compound & space group & theory & result \\
\hline
C24H24Cl6Sb & P-1 & r2SCAN+rVV10 & density of states at the Fermi energy including spin-orbit interaction 0.04 per eV per atom \\
niobium diantimonide (NbSb2) & C2/m & r2SCAN meta-GGA & density of states at the Fermi energy including spin-orbit interaction 0.12 per eV per atom \\
MgAg3Sn2 & Cmcm & r2SCAN meta-GGA & density of states at the Fermi energy including spin-orbit interaction 0.32 per eV per atom \\
La12Co5Sb & Immm & r2SCAN meta-GGA & density of states at the Fermi energy including spin-orbit interaction 0.80 per eV per atom \\
NiTeSe3 & C2/m & r2SCAN meta-GGA & density of states at the Fermi energy including spin-orbit interaction 0.44 per eV per atom \\
Li3InPu3S8 & R-3m & r2SCAN meta-GGA & density of states at the Fermi energy including spin-orbit interaction 0.63 per eV per atom \\
SrMgIr & Pnma & r2SCAN meta-GGA & density of states at the Fermi energy including spin-orbit interaction 0.47 per eV per atom \\
RhPtSn2 & Pmc21 & r2SCAN meta-GGA & density of states at the Fermi energy including spin-orbit interaction 0.23 per eV per atom \\
LaMg2Pt4Al & R-3m & r2SCAN meta-GGA & density of states at the Fermi energy including spin-orbit interaction 0.49 per eV per atom; binding energy per atom relative to free atoms (SOC included) 4.90 eV/atom \\
Pu2AsO2 & P-3m1 & r2SCAN meta-GGA & density of states at the Fermi energy including spin-orbit interaction 1.17 per eV per atom \\
Ba2MnPt4Sb3 & P-4m2 & r2SCAN meta-GGA & density of states at the Fermi energy including spin-orbit interaction 0.43 per eV per atom \\
V3PtC & Imma & r2SCAN meta-GGA & density of states at the Fermi energy including spin-orbit interaction 0.37 per eV per atom; binding energy per atom relative to free atoms (SOC included) 5.88 eV/atom \\